First-principles data

harmonic transition-state theory on rev-vdW-DF2 gives the reaction CH3CH* + O* → CH2CH* + OH* on the Ru(10-15) surface (remark: this method missed its lab check on barriers) a log10 of the forward rate coefficient in s⁻¹ per surface site at 200 °C, for unit coverages of the reactants of -2.8, a log10 of the forward rate coefficient in s⁻¹ per surface site at 300 °C, for unit coverages of the reactants of -0.2, a log10 of the forward rate coefficient in s⁻¹ per surface site at 400 °C, for unit coverages of the reactants of 1.6 and a log10 of the reverse rate constant in s⁻¹ at 300 °C, per site at unit coverages of -0.4. harmonic transition-state theory on RPBE//rev-vdW-DF2 predicts that the reaction MoH2Cp2* + O* → MoH2(cyclo[CCHCHCHCH])(Cp)* + OH* on Mo(110) precovered with 11.4 O per nm² (1.75 nm² cell) (remark: the layer rearranges into a lower form than its reference; the layer has a lower arrangement that the search missed; the layer rearranges into a higher form than its reference, and a lower one may exist; may be too fast, as any rise to the separated fragments isn't counted) has a log10 of the forward rate coefficient in s⁻¹ per surface site at 200 °C, for unit coverages of the reactants of 1.2, a log10 of the forward rate coefficient in s⁻¹ per surface site at 300 °C, for unit coverages of the reactants of 3.5 and a log10 of the forward rate coefficient in s⁻¹ per surface site at 400 °C, for unit coverages of the reactants of 5.1. harmonic transition-state theory on optB88-vdW//rev-vdW-DF2 gives the reaction Rh(acac)(CO)2* → Rh(acac)(CO)* + CO* on Rh(111) precovered with 3.8 NH per nm² (1.57 nm² cell, acac: acetylacetonate) (remark: the same calculation in rev-vdW-DF2 missed its lab check on clean surfaces' barriers; may be too fast, as any rise to the separated fragments isn't counted) a log10 of the forward rate coefficient in s⁻¹ at 200 °C of 9.0, a log10 of the forward rate coefficient in s⁻¹ at 300 °C of 9.7, a log10 of the forward rate coefficient in s⁻¹ at 400 °C of 10.2 and a log10 of the reactive sticking coefficient at 300 °C, neglecting site blocking by the layer of 0.0. harmonic transition-state theory on RPBE//rev-vdW-DF2 predicts that CH2C(CH2)OH* dissociation to CH2C(CH)OH* + H* at the (111) surface of iridium has a log10 of the forward rate coefficient in s⁻¹ at 200 °C of 7.5, a log10 of the forward rate coefficient in s⁻¹ at 300 °C of 8.4, a log10 of the forward rate coefficient in s⁻¹ at 400 °C of 9.1 and a log10 of the reverse rate constant in s⁻¹ at 300 °C, per site at unit coverages of 7.0.